| crystal | space group | system | theory | remark | result | measured |
|---|---|---|---|---|---|---|
| PtCu2Al | P4/mmm | - | r²SCAN | - | second-order elastic constant C13 144.3 GPa; second-order elastic constant C33 233.3 GPa; second-order elastic constant C44 86.12 GPa; VRH Poisson's ratio 0.343; longitudinal sound speed in the polycrystalline material 4.900 km/s; polycrystalline shear wave velocity 2.397 km/s | - |
| Cs2Li4Br5Cl | I-42m | - | r²SCAN | - | lowest ω_opt(Γ) (< 0 if imaginary) 47.29 1/cm | - |
| Mo2S2SeTe | Cm | -1% biaxial strain in the (100) plane | HSEsol | - | computed E_gap 1.1 eV | - |
| Rb4CdP2 | R-3m | - | PBEsol | - | Debye temperature (elastic) 150.2 K | - |
| TaNbCo2Si2 | P-4m2 | +0.75% biaxial strain in the (001) plane | MACE-MPA-0 (machine-learned potential) | - | E_strain 1.584 meV per atom; mean in-plane stress σ_∥ (positive = tensile) 2.210 GPa | - |
| CdBeZn2S4 | P3m1 | on the lattice of MgBeZn2S4 | PET-OMat-S (machine-learned potential) | without LO-TO splitting | ω_max(Γ) 595 1/cm | - |
| Sc3ZnO | Pm-3m | - | SevenNet-l3i5 (machine-learned potential) | - | G_VRH 36.94 GPa; modulus of elasticity (Hill average) 96.98 GPa; second-order elastic constant C11 137.4 GPa; second-order elastic constant C12 60.70 GPa; second-order elastic constant C44 36.04 GPa; VRH Poisson's ratio 0.313 | - |
| Ta6Te3S | Amm2 | - | HISS+SOC | doubtful | DOS within ~0.2 eV of E_F 0.421 states/eV per atom | - |
| Ba3SiO | Imma | at 1.5 GPa | HSE06 | - | computed minimum direct energy gap 0.334 eV | - |
| SnCl3 | C2/m | at 8 GPa | HSEsol | doubtful: the cells may differ in a second way, such as a distortion that only some of them made, so their differences needn't come from the stated change | computed minimum direct energy gap 2.615 eV | - |
| orthorhombic KCN | Pmmn | - | PET-MAD-S 1.6+D3(BJ) (machine-learned potential) | - | formation energy per atom -0.4 eV atom⁻¹ | KCN (Fm-3m): formation enthalpy -113 kJ/mol (298 K) |
| AgCu5 | P4/mmm | - | PBEsol | - | K_0 156 GPa | - |
| InSn3C3N | Pm | - | SevenNet-0 (machine-learned potential) | - | K_0 144 GPa | - |
| SiTe2 | I-42d | -1.6% uniaxial strain along [001] | r²SCAN | - | mean strain normal to the load axis 0.772 % | - |
| Mg2LaAs2 | P-3m1 | - | HSE12 | - | atomic volume 24 A^3/atom | - |
| Ba2CuNiO4 | C2/m | -3% biaxial strain in the (001) plane | PBEsol+SOC | - | magnetic moment 0.1 μB per atom | - |